DFT results

| Crystal | Space group | System | Theory | Remark | Result |
|---|---|---|---|---|---|
| 4H-silicon carbide | - | nearest-neighbor v$_{Si}$–F$_{C}$ pair, 4H polytype, charge +2, spin 3/2, on the hexagonal site of Si and the quasi-cubic site of C, about Cs symmetry, nucleus: F with 2 Si at 1.89 to 1.90 Å, part of the defect, 3.29 Å from the atom with the most spin | HSE06 hybrid DFT | a state with opposed spins is lower; not HSE06's ground state; in a test radical the isotropic part was over 25% off the all-electron value | isotropic ¹⁹F hyperfine coupling a 4.88 MHz; axial ¹⁹F hyperfine coupling b (A∥ = a + 2b) 4.18 MHz |
| interstitial O in a stack of amorphous HfO2 between TaN(001) electrodes | - | 2.1 Å from the electrode's outer plane at interface 1, 8.0×10¹³ per cm² | LAK | one site in one model | number of Bader electrons that the electrode gains from the defect -0.66; Bader charge of the O atom -1.38 e |
| the gas-phase dissociative electron attachment e⁻ + ZnMe(O2CH) → Zn(O2CH) + CH3⁻ | - | - | PBE0-D3(BJ)//ωB97X-D3(BJ) | not checked against measurements | thermochemical threshold energy at 0 K 3.10 eV |
| gas-phase electron-impact reaction e + GeH$_{2}$Br → GeH$_{2}$⁺ + Br + 2e with the cation as loosely bound fragments | - | - | ωB97M-V//ωB97X-D3(BJ) | not checked against measurements | thermochemical threshold energy at 0 K 11.07 eV |
| free-standing hexagonal BN monolayer with one B atom replaced by Zn | - | - | HSE06 hybrid DFT | depends on the cell's size; a lower bound, as the guest's own compounds aren't counted; not checked against measurements | formation energy when neutral (B-rich, with Zn from hcp Zn) 7.15 eV; formation energy when neutral (N-rich, with Zn from hcp Zn) 4.48 eV |
| amorphous Si2N2O with 1.7 NH2, 3.4 OH and 3.4 NH per nm² | - | reaction Mo(CO)6 → Mo(CO)5* + CO, 1.18 nm² cell | optB88-vdW//r2SCAN+rVV10 | r2SCAN+rVV10 missed its lab check on barriers; its edge-sharing tetrahedra may be unusually reactive; one patch of a glass that a learned potential made; the slab has a lower form | activation barrier (from the adsorbed state) 1.16 eV; transition-state energy (relative to the separated reactants) 0.42 eV |
| hydroxylated m-ZrO$_{2}$($\bar{1}$11) with 4.5 bridging OH/nm² | - | reaction [C4H10O3P]H* + Ru(EtCp)2 → [C4H10O3P]Ru(EtCp)* + EtCpH (Ru(EtCp)2 = bis(ethylcyclopentadienyl)ruthenium) at a full inhibitor layer of butylphosphonic acid (bound by BuPO3H2 + OH* → PC4H10O3* + H2O; 4.5 per nm²), supercell area 1.33 nm², p$_{gas}$ = 10 Pa | transition-state theory on optB88-vdW//r2SCAN+rVV10 | not checked against measurements; the reference layer relaxed to a lower form; with estimated vibrations | Arrhenius activation energy of the reaction from the adsorbed state (250 °C) 3.00 eV; log10 of the rate constant of the reaction from the adsorbed state in s⁻¹ (250 °C) -16.4; log10 of the reverse rate constant in s⁻¹ (250 °C) 3.9; Arrhenius activation energy of desorption of the gaseous product (250 °C) 1.26 eV; log10 of the rate constant of desorption of the gaseous product in s⁻¹ (250 °C) 4.2; log10 of the reaction probability per collision (250 °C) -25.4 |
| α-quartz silica | P3$_{2}$21, no. 154 | nearest-neighbor v$_{O}$–Al$_{Si}$ pair, most stable geometry for each charge state | r2SCAN meta-GGA | its two charges lie on unlike sites or axes; not checked against measurements | transition level above valence band (+1/-1) 3.07 eV; pressure coefficient of the transition level's height above the valence band (+1/-1) -3 meV/GPa; pressure coefficient of the transition level's depth below the conduction band (+1/-1) 96 meV/GPa |
| low-density amorphous structure of InGaZnO$_{4}$ at 4.75 grams per cubic centimetre | - | O atom (bonded to 1 In, 1 Ga and 1 Zn at 1.83 to 2.10 Å), pristine, quenched model 2 | HSE06 on r2SCAN geometries | such values missed their lab check; a learned potential made the glass | quadrupole coupling C_Q of ¹⁷O 3.30 MHz |
| gas-phase ion-pair formation e⁻ + AlMe(NMe2)2 → Al(NMe2)2⁺ + CH3⁻ + e⁻ | - | - | r2SCAN-D4//ωB97X-D3(BJ) | not checked against measurements | thermochemical threshold energy at 0 K 9.86 eV |
| the gas-phase dissociation YCl3(NCMe)⁺ → YCl2(NCMe)⁺ + Cl | - | NCMe: acetonitrile | ωB97M-V//ωB97X-D3(BJ) | not checked against measurements | dissociation energy at 0 K 1.26 eV |
| gas-phase reaction Hf(N(CH3)2)3Cp + SiH3OH → Hf(N(CH3)2)2(OSiH3)Cp + HN(CH3)2 | - | second reactant: a molecular model of a lone silanol, in its smallest model; surface modeled: silica | r2SCAN-D4//ωB97X-D3(BJ) | not checked against measurements | reaction enthalpy at 298 K -96.0 kJ/mol |